2H β-GaSe, freestanding sheet, 1 layer by SCAN => E$_{vac}$ − E$_{VBM}$ 6.1 eV [measured: GaSe (phase not stated): ionisation energy = 5.4 eV]
SiO$_2$ in C2, Ga replacing Si (GaSi) (site 2 of 3), 1 in 8 by GGA-PBEsol => net spin magnetisation per cell 1 μ_B, largest local magnetic moment (spin contribution) 0.170 μ_B
ScAlN$_2$ in Pmmn by GGA-PBE => calculated direct band gap 0.903 eV
Ta$_3$NbSe$_8$, freestanding sheet by rSCAN => average DOS within approximately ±0.4 eV of the Fermi level 0.605 states/eV per atom
GeSiN$_2$O in Cc by SevenNet-0 (machine-learned potential) => V/N 13 Å^3/atom
B2 ScRh(110), 13.5 Å film by r²SCAN => average distance from each atom to its closest neighbor 2.728 Å, slab thickness between the outermost nuclei 11.40 Å, shortest interatomic distance d$_{min}$ 2.631 Å
PtPdGeSi(010) in Pmc2$_1$, 18.5 Å film by GGA-PBE => surface energy 1.6 J/m^2
Cd$_2$ZnCl$_6$ in C2/m by PBE+D3(BJ) => V/N 24 Å^3/atom
MgTaNbO6 in P-421m, (001) surface, 9.2 Å film by WC => E$_{vac}$ − E$_{VBM}$ 7.5 eV
SrScSi4 in I-4m2, (100) surface, 8.4 Å film by LDA (remark: doubtful: it includes the strain energy of another functional's geometry) => surface energy 0.9 J/m^2
Si$_9$Ge$_3$N$_{16}$ in P1, neutral vacant N site (VN) (site 8 of 16), 28-atom cell by HSE06@PBE => calculated maximum gap around the Fermi energy 2.326 eV, calculated ε(lowest unoccupied) − ε(highest occupied) 1.326 eV, net spin magnetisation per cell 1 μ_B, largest local magnetic moment (spin contribution) 0.163 μ_B
SrCa$_2$F$_6$(110) in Immm, 13.0 Å film by PET-MAD-S 1.6+D3(BJ) (machine-learned potential) => surface energy 0.6 J/m^2
baddeleyite-type HfO$_2$(010), 10.3 Å film by GGA-PBEsol => average distance from each atom to its closest neighbor 2.031 Å, slab thickness between the outermost nuclei 9.361 Å, shortest interatomic distance d$_{min}$ 1.918 Å
CsLi$_3$S$_2$ in P$\bar{3}$m1, As replacing S (AsS), 1 in 12 by SCAN => net spin magnetisation per cell 1 μ_B, largest local magnetic moment (spin contribution) 0.285 μ_B
Ba$_2$SrTi$_3$O$_9$ in P3m1, Bi replacing Ti (BiTi) (site 3 of 3), 1 in 6 by PBE+U => calculated maximum gap around the Fermi energy 1.901 eV, calculated ε(lowest unoccupied) − ε(highest occupied) 0.075 eV
TlAlPAs in Pm by GGA-PBE => shortest interatomic distance d$_{min}$ 2.383 Å
Zr$_2$NbN$_3$(10$\bar{1}$0) in P$\bar{3}$m1, 8.4 Å film by PET-OMat-S (machine-learned potential) => surface energy 2.2 J/m^2
CdTeMoO$_6$ in P$\bar{4}$2$_1$m, freestanding sheet, 2 layers by rev-vdW-DF2 => electron affinity (EA) 5.2 eV
B$_2$PN in P4/mmm by r²SCAN (remark: doubtful: it includes the strain energy of another functional's geometry) => BP–BN mixing energy (Fm$\bar{3}$m endmembers as reference) 526.8 meV per atom
Cd$_8$S$_7$Se in Cmmm, neutral vacant Cd site (VCd) (site 4 of 4), 32-atom cell, from the pure elements by GGA-PBEsol (remark: doubtful) => E$_f$ 2.6 eV
Ti2VC2N in I4mm, (110) surface, 4.2 Å film by GGA-PBEsol => surface energy 1.8 J/m^2
ZrPtS$_2$Se$_2$ in Pm, freestanding sheet, 1 layer by LDA (remark: doubtful) => E$_{vac}$ − E$_{VBM}$ 6.1 eV
SnSi$_4$C in P3m1, neutral Sn on the Si site (SnSi) (next to 1 Si and 3 Sn), under -1.6% of biaxial strain in the (0001) plane (on the ordered crystal's own axes), 24-atom cell, from the pure elements by PET-OMat-S (machine-learned potential) => E$_f$ 0.7 eV
AgNO$_2$ in Imm2, C replacing N (CN), 1 in 8 by r²SCAN+D3(BJ) => ΔE$_{sub}$ -1.4 eV